DFT results

Rb₂Ce₂HfS₆ in C2/m
functional: r2SCAN+rVV10
atomic volume: 29.8 Å^3/atom

InAl4Se7 in Pmn21
functional: r2SCAN+rVV10
electron mass parallel to the a-axis: 4.4 m_0
electron effective mass along the c axis: 13 m_0
b-axis electron effective mass: 13 m_0